Computed values

Task: estimate the DFT (PBEsol) result for AuOY (P4/nmm, tetragonal) (remark: without LO-TO splitting).
Answer: highest zone-center phonon 545 cm-1

Task: estimate the r2SCAN+rVV10 result for InSbSe5Sn2 (Cmc2_1, orthorhombic) (remark: without LO-TO splitting).
Answer: highest zone-center phonon 243 cm-1

Task: estimate the PET-MAD-S 1.6 (machine-learned potential) result for SnTa8 (I4/mmm, tetragonal) (remark: without LO-TO splitting).
Answer: highest zone-center phonon 158 cm-1

Q: What does DFT (PBEsol) give for Co3Ge3PdSi (Cm, monoclinic) (remark: without LO-TO splitting)?
A: The highest zone-center phonon is 458 cm-1.

Task: estimate the EAM (force field) result for PdPt3 (P6_3/mmc, hexagonal) (remark: without LO-TO splitting).
Answer: highest zone-center phonon 188 cm-1

Task: estimate the DFT (PBEsol) result for Au2CuTe4 (C2/m, monoclinic) (remark: without LO-TO splitting).
Answer: highest zone-center phonon 168 cm-1

Q: What does EAM (force field) give for Mo6TaTi2 (C2/m, monoclinic) (remark: without LO-TO splitting)?
A: The highest zone-center phonon is 294 cm-1.

Task: estimate the SevenNet-0 (machine-learned potential) result for GeNi3Si (P-6m2, hexagonal) (remark: without LO-TO splitting).
Answer: highest zone-center phonon 393 cm-1

Task: estimate the PET-OMat-S (machine-learned potential) result for NbCuAl (I4mm) (remark: without LO-TO splitting).
Answer: highest zone-center phonon 311 cm-1

Q: What does rVV10 give for GaNi5Se2 (I4/mmm, tetragonal) (remark: without LO-TO splitting)?
A: The highest zone-center phonon is 287 cm-1.

Task: estimate the DFT (PBEsol) result for Ga2RuY6 (P-62m, hexagonal) (remark: without LO-TO splitting).
Answer: highest zone-center phonon 191 cm-1

Task: estimate the MACE-MPA-0 (machine-learned potential) result for C2Sc2V (C2/c, monoclinic) (remark: without LO-TO splitting).
Answer: highest zone-center phonon 652 cm-1

Q: What does MACE-MPA-0 (machine-learned potential) give for As2In3Sb (Cmc2_1, orthorhombic) (remark: without LO-TO splitting)?
A: The highest zone-center phonon is 209 cm-1.

Q: What does MACE-MPA-0 (machine-learned potential) give for Mn4FeAl5 (P4/mmm) (remark: without LO-TO splitting)?
A: The highest zone-center phonon is 329 cm-1.

Q: What does PET-OMat-S (machine-learned potential) give for CoNiTiZn (I-4m2, tetragonal) (remark: without LO-TO splitting)?
A: The highest zone-center phonon is 274 cm-1.

Task: estimate the MACE-MPA-0 (machine-learned potential) result for AgPd2Sn4 (R-3m, rhombohedral) (remark: without LO-TO splitting).
Answer: highest zone-center phonon 160 cm-1

Q: What does DFT (PBEsol) give for AsHgP (R3m, rhombohedral) (remark: without LO-TO splitting)?
A: The highest zone-center phonon is 416 cm-1.

Q: What does MACE-MPA-0 (machine-learned potential) give for CuLaPdSn2 (P4/nmm, tetragonal) (remark: without LO-TO splitting)?
A: The highest zone-center phonon is 183 cm-1.

Q: What does PET-OMAD-S (machine-learned potential) give for AlV3Zn3 (P6_3/m, hexagonal) (remark: without LO-TO splitting)?
A: The highest zone-center phonon is 389 cm-1.

Q: What does SevenNet-l3i5 (machine-learned potential) give for Y3Ru2Au (P4/mmm) (remark: without LO-TO splitting)?
A: The highest zone-center phonon is 174 cm-1.

Q: What does PET-OMat-S (machine-learned potential) give for NbO8TaV2 (Immm, orthorhombic) (remark: without LO-TO splitting)?
A: The highest zone-center phonon is 763 cm-1.

Q: What does PET-OMat-S (machine-learned potential) give for CoIr (I4_1/amd, tetragonal) (remark: without LO-TO splitting)?
A: The highest zone-center phonon is 220 cm-1.

Q: What does SevenNet-0 (machine-learned potential) give for IrV11 (Immm, orthorhombic) (remark: without LO-TO splitting)?
A: The highest zone-center phonon is 229 cm-1.

Q: What does MACE-MPA-0 (machine-learned potential) give for O6PbRu2 (P-31m, trigonal) (remark: without LO-TO splitting)?
A: The highest zone-center phonon is 526 cm-1.

Task: estimate the PET-OMAD-S (machine-learned potential) result for As2MoSc6 (P-62m, hexagonal) (remark: without LO-TO splitting).
Answer: highest zone-center phonon 288 cm-1

Task: estimate the DFT (PBEsol) result for TaW4Mo5 (P4/mmm) (remark: without LO-TO splitting).
Answer: highest zone-center phonon 265 cm-1

Q: What does SevenNet-l3i5 (machine-learned potential) give for Ba2NaO6Ru (Fm-3m, cubic) (remark: without LO-TO splitting)?
A: The highest zone-center phonon is 658 cm-1.

Q: What does DFT (r2SCAN) give for NiTi2Zn5 (I4/mmm, tetragonal) (remark: without LO-TO splitting)?
A: The highest zone-center phonon is 314 cm-1.

Q: What does PET-OMat-S (machine-learned potential) give for Co3CuAl2 (P3m1) (remark: without LO-TO splitting)?
A: The highest zone-center phonon is 334 cm-1.

Q: What does DFT (PBEsol) give for CoNb4Ru5 (C2/m, monoclinic) (remark: without LO-TO splitting)?
A: The highest zone-center phonon is 260 cm-1.

Task: estimate the MACE-MPA-0 (machine-learned potential) result for Ti8N3O2 (C2/m) (remark: without LO-TO splitting).
Answer: highest zone-center phonon 517 cm-1

Q: What does MEAM (force field) give for Pd4Ti3 (I4/mmm, tetragonal) (remark: without LO-TO splitting)?
A: The highest zone-center phonon is 265 cm-1.